orthorhombic Ti2BN(001) surface (Cmcm, orthorhombic), 6.0 Å thick by hybrid DFT (HSE06) → density of states within about 0.2 eV of the Fermi level 0.288 states/eV per atom
Ca2Cu3Ga (P63/mmc), (10-10) surface, 9.2 Å film by DFT (r2SCAN) → density of states within about 0.2 eV of the Fermi level 0.469 states/eV per atom
trigonal SnGa2Mn2 (P-3m1, trigonal) by DFT (PBEsol) → density of states within about 0.2 eV of the Fermi level 0.547 states/eV per atom, spin polarisation near the Fermi level 2.86 %, largest spin moment on one atom 2.196 μB
orthorhombic TiHfGe4(010) surface (Amm2, orthorhombic), 3.7 Å thick by DFT (r2SCAN) → density of states within about 0.2 eV of the Fermi level 0.767 states/eV per atom
tetragonal Au2IrMg3 (P4/mmm, tetragonal) by r²SCAN+SOC → density of states within about 0.2 eV of the Fermi level 0.292 states/eV per atom
orthorhombic Bi2SnBa2(001) surface (Immm, orthorhombic), 5.1 Å thick by DFT (PBEsol) → density of states within about 0.2 eV of the Fermi level 0.976 states/eV per atom
trigonal Bi2Zn2Ca (P-3m1, trigonal) by DFT (PBEsol) → density of states within about 0.2 eV of the Fermi level 0.075 states/eV per atom, elastic constant C11 69.46 GPa, elastic constant C12 36.05 GPa, elastic constant C13 26.96 GPa, elastic constant C33 64.01 GPa, elastic constant C44 -12.50 GPa
Ca3Al2Si2 (Immm), (010) surface, 8.9 Å film by DFT (LDA) (remark: doubtful) → density of states within about 0.2 eV of the Fermi level 0.562 states/eV per atom
tetragonal V4N3(100) surface (I4/mmm, tetragonal), 6.1 Å thick by DFT (r2SCAN) → density of states within about 0.2 eV of the Fermi level 0.742 states/eV per atom
tetragonal AuTa(101) surface (P4/mmm, tetragonal), 11.8 Å thick by DFT (r2SCAN) → density of states within about 0.2 eV of the Fermi level 0.682 states/eV per atom
InZrSc2, (100) slab, ~13 Å thick ({110} of the parent tetragonal lattice) by hybrid DFT (HSE06) → density of states within about 0.2 eV of the Fermi level 1.138 states/eV per atom
orthorhombic Ti3SiO(110) surface (Cmcm, orthorhombic), 11.9 Å thick by DFT (PBEsol) → density of states within about 0.2 eV of the Fermi level 0.684 states/eV per atom
orthorhombic Sn4Co(010) surface (Ccce, orthorhombic), 11.5 Å thick by vdW-DF3-opt1 (remark: doubtful) → density of states within about 0.2 eV of the Fermi level 0.475 states/eV per atom
tetragonal Al4Ru5Ti(110) surface (P4/mmm, tetragonal), 4.2 Å thick by DFT (PBEsol) → density of states within about 0.2 eV of the Fermi level 1.540 states/eV per atom
Pd2NiF8 (C2/m), (100) surface, 8.9 Å film by WC (remark: not the ground state) → density of states within about 0.2 eV of the Fermi level 0.555 states/eV per atom, largest spin moment on one atom 0.986 μB
orthorhombic SnAg5(100) surface (Cmmm, orthorhombic), 4.2 Å thick by DFT (PBEsol) → density of states within about 0.2 eV of the Fermi level 0.368 states/eV per atom
Zr4ZnGaC2 (P-6m2), (11-20) surface, 4.9 Å film by DFT (PBEsol) → density of states within about 0.2 eV of the Fermi level 0.874 states/eV per atom
TiCuGeSi (P4/nmm), (101) surface, 10.0 Å film by BEEF-vdW → density of states within about 0.2 eV of the Fermi level 0.640 states/eV per atom
tetragonal SnAu2Sr3(101) surface (P4/mmm, tetragonal), 14.4 Å thick by SOGGA (remark: doubtful) → density of states within about 0.2 eV of the Fermi level 0.616 states/eV per atom
Sc6In2O (Fm-3m), (111) surface, 20.5 Å film by hybrid DFT (HSE06) → density of states within about 0.2 eV of the Fermi level 0.858 states/eV per atom
tetragonal Ti3ZrGe2(100) surface (I4mm, tetragonal), 3.7 Å thick by r²SCAN+SOC → density of states within about 0.2 eV of the Fermi level 1.288 states/eV per atom
orthorhombic Hf3P(010) surface (Cmcm, orthorhombic), 10.2 Å thick by DFT (r2SCAN) → density of states within about 0.2 eV of the Fermi level 0.872 states/eV per atom
orthorhombic Sn4Zn(010) surface (Ccce, orthorhombic), 11.8 Å thick by hybrid DFT (HSE06) (remark: doubtful) → density of states within about 0.2 eV of the Fermi level 0.341 states/eV per atom
Sr3Ti2O6 (I4/mmm), (101) surface, 11.5 Å film by r²SCAN+SOC → density of states within about 0.2 eV of the Fermi level 0.392 states/eV per atom
CaCdPb (P-62m), (10-10) surface, 20.0 Å film by DFT (PBEsol) → density of states within about 0.2 eV of the Fermi level 0.291 states/eV per atom
Pt4Pd4Bi (I4/mmm), (100) surface, 16.9 Å film by hybrid DFT (HSE06) → density of states within about 0.2 eV of the Fermi level 0.674 states/eV per atom
tetragonal MnGe2(100) surface (I4/mcm, tetragonal), 11.7 Å thick by DFT (PBEsol) → density of states within about 0.2 eV of the Fermi level 0.860 states/eV per atom, spin polarisation near the Fermi level -10.72 %, largest spin moment on one atom 1.754 μB
Pt4Ti, (001) slab, thickness ≈ 14 Å, indices referred to the ordered cell by DFT (PBEsol) → density of states within about 0.2 eV of the Fermi level 0.892 states/eV per atom
rhombohedral Cu5Ag2(11-20) surface (R-3m, rhombohedral), 5.3 Å thick by DFT (r2SCAN) → density of states within about 0.2 eV of the Fermi level 0.321 states/eV per atom
tetragonal Al3NiRh2(101) surface (P4/mmm, tetragonal), 11.2 Å thick by OFR2 → density of states within about 0.2 eV of the Fermi level 0.548 states/eV per atom
trigonal In2Hf4BN (P-3m1, trigonal) by DFT (PBEsol) → density of states within about 0.2 eV of the Fermi level 0.361 states/eV per atom, shear modulus (Hill average) 85.05 GPa, Young's modulus (Hill average) 209.7 GPa, elastic constant C11 246.3 GPa, elastic constant C12 82.49 GPa, elastic constant C13 69.53 GPa
monoclinic Rb3As2 (C2/c, monoclinic) by DFT (PBEsol) → density of states within about 0.2 eV of the Fermi level 1.065 states/eV per atom, shear modulus (Hill average) 7.16 GPa, Young's modulus (Hill average) 18.65 GPa, Poisson's ratio (Hill average) 0.302, longitudinal speed of sound in a polycrystal 2.582 km/s, transverse speed of sound in a polycrystal 1.375 km/s